Simulation summary

Os3 Ru1 Se8 (R3̄, No. 148) was studied in r2SCAN meta-GGA, where its aggregate shear-wave velocity V_S equals 3.357 km/s and its Debye temperature from elastic constants equals 423.5 K.
ordered Na₀.₂₅Li₀.₇₅Br (Pm3̄m, No. 221) was studied in r2SCAN meta-GGA, where its aggregate shear-wave velocity V_S equals 2.262 km/s and its Debye temperature from elastic constants equals 264.8 K.
Bi2 In1 O4 Sc3 (Amm2, No. 38) was studied in DFT (PBEsol), where its aggregate shear-wave velocity V_S equals 1.995 km/s and its Debye temperature from elastic constants equals 256.5 K.
Within DFT (PBEsol), Rb3K2AgBiSb (R3m) is found to have an aggregate shear-wave velocity V_S of 1.289 km/s and a Debye temperature from elastic constants of 126.4 K.
Y2Zr2Zn3Cd (I4mm) was studied in PET-MAD-S 1.6 (machine-learned potential), where its aggregate shear-wave velocity V_S equals 1.858 km/s and its Debye temperature from elastic constants equals 224.7 K.
Fe2 La2 Mn1 Rh1 Si4 (C222, No. 21) was studied in PET-OMat-S (machine-learned potential), where its aggregate shear-wave velocity V_S equals 3.181 km/s and its Debye temperature from elastic constants equals 410.6 K.
Cd1 Hg2 S3 Te1 Zn1 (Cm, No. 8) was studied in DFT (PBEsol), where its aggregate shear-wave velocity V_S equals 1.648 km/s and its Debye temperature from elastic constants equals 187.2 K.
Within r2SCAN meta-GGA, CaTl2Br4 (C2/m) is found to have an aggregate shear-wave velocity V_S of 1.237 km/s and a Debye temperature from elastic constants of 125.2 K.
Ba1 Ca2 Mg6 Sb6 (P3̄1m, No. 162) was studied in PET-OMat-S (machine-learned potential), where its aggregate shear-wave velocity V_S equals 2.434 km/s and its Debye temperature from elastic constants equals 257.4 K.
Br1 Cl1 Fr3 H1 (C2/m, No. 12) was studied in PET-MAD-S 1.6+D3(BJ) (machine-learned potential), where its aggregate shear-wave velocity V_S equals 0.999 km/s and its Debye temperature from elastic constants equals 96.99 K.
Si6C4SnGe (Cm) was studied in PET-MAD-S 1.6 (machine-learned potential), where its aggregate shear-wave velocity V_S equals 4.306 km/s and its Debye temperature from elastic constants equals 579.8 K.
Al1 In1 Mg1 S3 Se1 (P1, No. 1) was studied in DFT (PBEsol), where its aggregate shear-wave velocity V_S equals 2.247 km/s and its Debye temperature from elastic constants equals 257.6 K.
Al2 Cu3 Ga1 S6 (C2/m, No. 12) was studied in PET-OMAD-S (machine-learned potential), where its aggregate shear-wave velocity V_S equals 2.303 km/s and its Debye temperature from elastic constants equals 293.0 K.
Cr1 In3 Ni2 O6 (C2/m, No. 12) was studied in PET-OMat-S (machine-learned potential), where its aggregate shear-wave velocity V_S equals 2.815 km/s and its Debye temperature from elastic constants equals 396.6 K.
Within r2SCAN meta-GGA, NbAl3 (R-3m) is found to have an aggregate shear-wave velocity V_S of 4.184 km/s and a Debye temperature from elastic constants of 553.1 K.
S3 Se2 Sn6 Te1 (Cm, No. 8) was studied in PET-MAD-S 1.6 (machine-learned potential), where its aggregate shear-wave velocity V_S equals 1.687 km/s and its Debye temperature from elastic constants equals 184.5 K.